r²SCAN gives LiRuAs in P4/nmm an absorption of a small sphere in water (400 to 700 nm) of 14 μm²/μm³ and an absorption of a small sphere in water (700 to 1350 nm) of 4.2 μm²/μm³. r²SCAN predicts that YIrAs in I41md has an absorption of a small sphere in water (400 to 700 nm) of 18 μm²/μm³ and an absorption of a small sphere in water (700 to 1350 nm) of 6.8 μm²/μm³. r²SCAN gives CaMg3Ga4 in P4/mmm an absorption of a small sphere in water (400 to 700 nm) of 15 μm²/μm³ and an absorption of a small sphere in water (700 to 1350 nm) of 1.2 μm²/μm³. r²SCAN predicts that HfPd₈Zn₂ in C2/m has an absorption of a small sphere in water (400 to 700 nm) of 15 μm²/μm³ and an absorption of a small sphere in water (700 to 1350 nm) of 4.4 μm²/μm³. r²SCAN gives Ge₃MgPd₄Sr₂ in P4̄m2 an absorption of a small sphere in water (400 to 700 nm) of 33 μm²/μm³ and an absorption of a small sphere in water (700 to 1350 nm) of 6.2 μm²/μm³. r²SCAN gives BaPd3P2 in C2/m an absorption of a small sphere in water (400 to 700 nm) of 26 μm²/μm³ and an absorption of a small sphere in water (700 to 1350 nm) of 7.0 μm²/μm³. r²SCAN predicts that La6CO3N2 in C2/m has an absorption of a small sphere in water (400 to 700 nm) of 13 μm²/μm³ and an absorption of a small sphere in water (700 to 1350 nm) of 27 μm²/μm³. r²SCAN gives CrMn₃W₂ in R3̄m an absorption of a small sphere in water (400 to 700 nm) of 8.5 μm²/μm³ and an absorption of a small sphere in water (700 to 1350 nm) of 3.5 μm²/μm³. r²SCAN gives BiS₂Ti in R3̄m an absorption of a small sphere in water (400 to 700 nm) of 24 μm²/μm³ and an absorption of a small sphere in water (700 to 1350 nm) of 8.9 μm²/μm³. r²SCAN predicts that Pd₄Y in Imma has an absorption of a small sphere in water (400 to 700 nm) of 15 μm²/μm³ and an absorption of a small sphere in water (700 to 1350 nm) of 5.4 μm²/μm³. r²SCAN gives Y4Ru3Ag in P4/mmm an absorption of a small sphere in water (400 to 700 nm) of 21 μm²/μm³ and an absorption of a small sphere in water (700 to 1350 nm) of 7.1 μm²/μm³. r²SCAN gives Co₃Cu₂La in P6/mmm an absorption of a small sphere in water (400 to 700 nm) of 13 μm²/μm³ and an absorption of a small sphere in water (700 to 1350 nm) of 4.3 μm²/μm³.